bilayer of GaSe-type GaInTe2 (Te-In-Ga-Te from the bottom) on GaSe-type GaInTe2 (Te-Ga-In-Te from the bottom) midway between AbbA BccB and AbbA CaaC stacking, stacking written from the bottom layer up, anion sites capitalized; r²SCAN+rVV10 (remark: not checked against measurements); energy relative to AbbA BccB stacking 18.56 meV per unit cell; interlayer spacing between the facing atomic planes 3.582 Å